Crystal  Space group  Functional  Remark  Result
MgHfNi$_2$Bi$_2$  #122  r2SCAN shifted to the HSE06 gap  -  theoretical absorption threshold measured from the band-gap energy 0.17 eV; photon energy hν at the 10 per micron onset of direct absorption 0.84 eV; absorption coefficient at 589 nm from direct transitions 44 per μm; ideal solar conversion efficiency of a 0.5 micron thick PV cell without phonon-assisted absorption 2.1 %
TlDySiS$_4$  #11  r2SCAN+rVV10  -  principal EFG component V$_{zz}$ at the Tl site 6.49 ×10²¹ V/m²; EFG asymmetry parameter η at the Tl site 0.15; principal EFG component V$_{zz}$ at the Si site -1.09 ×10²¹ V/m²; EFG asymmetry parameter η at the Si site 0.21
CeGeOSe2  P21/m  r²SCAN  -  theoretical bandgap 0.00 eV
SrAu$_{10}$Al$_2$  #69  r²SCAN  -  modulus of elasticity in shear 21.4 GPa; Young modulus 59.9 GPa; ν 0.40; volumetric mass density 14.2 g cm⁻³; modulus of hydrostatic compression 101 GPa; universal elastic anisotropy index 3.7
MnFeI$_4$  #112  r2SCAN+U+rVV10  -  volume per atom 38.0 A^3/atom
FrBa$_2$Nb$_3$O$_{10}$  #123  r²SCAN  -  minimum niobium–oxygen bond distance d$_{min}$ 1.75 Å; minimum barium–oxygen bond distance d$_{min}$ 2.76 Å; minimum francium–oxygen bond distance d$_{min}$ 3.25 Å
Mn$_2$TeO$_6$  #57  r2SCAN+U shifted to the HSE06 gap  -  theoretical absorption threshold measured from the band-gap energy 0.31 eV; photon energy hν at the 10 per micron onset of direct absorption 2.16 eV; absorption coefficient at 589 nm from direct transitions 6.7 per μm; ideal solar conversion efficiency of a 0.5 micron thick PV cell without phonon-assisted absorption 18.9 %
Y4Ag2In5  P2/m  r²SCAN  -  g(E$_F$) 0.69 per eV per atom
Ba$_3$Cd$_2$As$_4$  #12  r2SCAN+rVV10  -  barium 5d density of states at the Fermi energy per eV per barium atom 0.079; cadmium 4d density of states at the Fermi energy per eV per cadmium atom 0.003; arsenic 4s density of states at the Fermi energy per eV per arsenic atom 0.008; arsenic 4p density of states at the Fermi energy per eV per arsenic atom 0.11
ScPuCl$_6$  #12  r2SCAN+rVV10  -  minimum scandium–chlorine bond distance d$_{min}$ 2.48 Å; minimum plutonium–chlorine bond distance d$_{min}$ 2.70 Å
Cd2Cr2O7  P-1  r2SCAN+U  -  ⟨V$_{Bader}$⟩(Cd) 14.6 Å^3; ⟨V$_{Bader}$⟩(Cr) 7.4 Å^3; ⟨V$_{Bader}$⟩(O) 13.9 Å^3
MgZr$_3$Tc$_2$  #123  r²SCAN  -  absorption cross section per unit volume of a small sphere in water from 400 to 700 nm 9.7 μm²/μm³; absorption cross section per unit volume of a small sphere in water from 700 to 1350 nm 4.9 μm²/μm³
ZnCr2(PO4)2  C2/c  r2SCAN+U  -  conduction-band effective mass 3.40 mₑ
Pd$_2$PtBi  #51  r²SCAN  -  absorption cross section per unit volume of a small sphere in water from 400 to 700 nm 14 μm²/μm³; absorption cross section per unit volume of a small sphere in water from 700 to 1350 nm 3.5 μm²/μm³
PdAu$_6$Al$_2$  #12  r²SCAN  metallic, and in good metals electrons carry most of the heat  B/G 5.10; compressional wave velocity 3.36 km/s; S-wave velocity V$_S$ 1.32 km/s; average sound velocity 1.50 km/s; θ$_{Debye}$ 174 K; κ$_{ph}$,min 0.51 W m⁻¹ K⁻¹
Nb$_3$Fe  #11  r²SCAN  -  n(Nb 4d) per atom summed over filled states 4.2; occupied Nb 4d band center relative to the Fermi level -2.23 eV; n(Fe 3d) per atom summed over filled states 6.9; occupied Fe 3d band center relative to the Fermi level -2.29 eV